DFT results

formula; space group; theory; result; experiment
K2BaGa4Si8Te24; P422, #89; r2SCAN+rVV10; "ρ 4.47 g/cm³; energy above the convex hull of competing phases 31 meV/atom; E_coh 3.31 eV/atom"; -
Zn4Sb2Te3; P-4m2, #115; r2SCAN+rVV10; "ρ 5.50 g/cm³; energy above the convex hull of competing phases 45 meV/atom; E_coh 2.53 eV/atom"; -
CuMnO2; Cmcm, #63; r2SCAN+U; "ρ 5.39 g/cm³; energy above the convex hull of competing phases -17 meV/atom"; CuMnO2 (crednerite, C2/m): density = 5.49 g/cm³ (calculated from cell)
AcSi; Cmcm, #63; r2SCAN+rVV10; "ρ 7.47 g/cm³; E_coh 4.98 eV/atom"; -
Cs2BaSiO4; P2_13, #198; r²SCAN; "ρ 5.16 g/cm³; energy above the convex hull of competing phases 39 meV/atom; E_coh 5.03 eV/atom"; -
FeCo5; Cmmm, #65; r²SCAN; "ρ 8.73 g/cm³; energy above the convex hull of competing phases 6 meV/atom; E_coh 4.78 eV/atom; total density of states (TDOS) at EF 0.79 per eV per atom"; -
ZrGa2Ge; Cmcm; r²SCAN; "ρ 7.10 g/cm³; E_coh 4.29 eV/atom; total density of states (TDOS) at EF 0.256 per eV per atom"; -
Ag2HgSiTe3Se; Cm, #8; r2SCAN+rVV10; "ρ 6.42 g/cm³; energy above the convex hull of competing phases 45 meV/atom; E_coh 2.91 eV/atom"; -
TaMo3Au2; P2_1/m, #11; r²SCAN; "ρ 14.41 g/cm³; energy above the convex hull of competing phases 77 meV/atom; E_coh 5.27 eV/atom; total density of states (TDOS) at EF 0.54 per eV per atom"; -
Ti16Ru15Sb; Fm-3m; r²SCAN; "ρ 8.51 g/cm³; energy above the convex hull of competing phases 60 meV/atom; E_coh 6.13 eV/atom; total density of states (TDOS) at EF 0.35 per eV per atom"; -
Zr3O; P63/mmc; r²SCAN; "ρ 6.65 g/cm³; energy above the convex hull of competing phases 163 meV/atom; E_coh 6.34 eV/atom; total density of states (TDOS) at EF 0.85 per eV per atom"; -
chalcopyrite-ordered InGaAs2; -; r²SCAN; "ρ 5.45 g/cm³; energy above the convex hull of competing phases 9 meV/atom; E_coh 3.16 eV/atom"; -
Ni5Pt3; R-3m; r²SCAN; "ρ 14.31 g/cm³; energy above the convex hull of competing phases 25 meV/atom; E_coh 5.12 eV/atom; total density of states (TDOS) at EF 0.68 per eV per atom"; -
Hf7SnO16; P2, #3; r²SCAN; "ρ 9.20 g/cm³; energy above the convex hull of competing phases 31 meV/atom; E_coh 7.41 eV/atom"; -
LaBr2; P-3m1, #164; r2SCAN+D4; "ρ 4.92 g/cm³; energy above the convex hull of competing phases 105 meV/atom; total density of states (TDOS) at EF 0.71 per eV per atom"; -
Rb2CuVS4; Fddd; r2SCAN+rVV10; "ρ 3.32 g/cm³; energy above the convex hull of competing phases 12 meV/atom; E_coh 4.08 eV/atom"; -
Ho3As5O12; R3, #146; HSE; "ρ 6.04 g/cm³; energy above the convex hull of competing phases 39 meV/atom"; -
In27As26I; F-43m, #216; GGA-PBEsol; "ρ 5.51 g/cm³; energy above the convex hull of competing phases 36 meV/atom; total density of states (TDOS) at EF 0.17 per eV per atom"; -
SrAg15ZnGa8Al7Se32; P-4, #81; HSEsol; "ρ 5.36 g/cm³; energy above the convex hull of competing phases 35 meV/atom"; -
Ag2HfI6; Fdd2, #43; r2SCAN+rVV10; "ρ 5.90 g/cm³; energy above the convex hull of competing phases 26 meV/atom; E_coh 3.08 eV/atom"; -
RbSc2Ti3N6; P3m1, #156; r²SCAN; "ρ 4.85 g/cm³; energy above the convex hull of competing phases 27 meV/atom; E_coh 6.01 eV/atom; total density of states (TDOS) at EF 0.16 per eV per atom"; -
MnCoNiSi; F-43m, #216; r²SCAN; "ρ 7.30 g/cm³; energy above the convex hull of competing phases 43 meV/atom; E_coh 4.78 eV/atom; total density of states (TDOS) at EF 0.34 per eV per atom"; -
Mn13Ge2I24; P-1, #2; r2SCAN+U+rVV10; "ρ 4.88 g/cm³; energy above the convex hull of competing phases 79 meV/atom"; -
Sr3Rh2O9; R-3c, #167; r²SCAN; "ρ 5.70 g/cm³; energy above the convex hull of competing phases 17 meV/atom; E_coh 4.75 eV/atom"; -
CsMg2RhSb3O11(OH); P-1, #2; r²SCAN; "ρ 5.49 g/cm³; energy above the convex hull of competing phases 7 meV/atom; E_coh 4.49 eV/atom"; -
Pb2AcBr2F5; C2/m, #12; r2SCAN+rVV10; "ρ 7.99 g/cm³; energy above the convex hull of competing phases 38 meV/atom; E_coh 4.69 eV/atom"; -
Cu2NiGe; Pmmn; DFT-LDA; "ρ 9.47 g/cm³; energy above the convex hull of competing phases 62 meV/atom; total density of states (TDOS) at EF 0.37 per eV per atom"; -
Pt7Te; I4/mmm, #139; r2SCAN+rVV10; "ρ 18.05 g/cm³; energy above the convex hull of competing phases 34 meV/atom; E_coh 5.73 eV/atom; total density of states (TDOS) at EF 1.27 per eV per atom"; -
Si22BAsO48; C2, #5; r²SCAN; "ρ 2.75 g/cm³; energy above the convex hull of competing phases 25 meV/atom; E_coh 6.34 eV/atom"; -
ScBO; R-3m, #166; r2SCAN+rVV10; "ρ 3.67 g/cm³; energy above the convex hull of competing phases 306 meV/atom; E_coh 6.64 eV/atom; total density of states (TDOS) at EF 0.09 per eV per atom"; -
Ta2Si3As; Pmma, #51; r²SCAN; "ρ 8.37 g/cm³; energy above the convex hull of competing phases 663 meV/atom; E_coh 5.30 eV/atom; total density of states (TDOS) at EF 0.38 per eV per atom"; -
V5Ni2Ru; P-4m2, #115; r²SCAN; "ρ 7.85 g/cm³; energy above the convex hull of competing phases 40 meV/atom; E_coh 5.10 eV/atom; total density of states (TDOS) at EF 0.89 per eV per atom"; -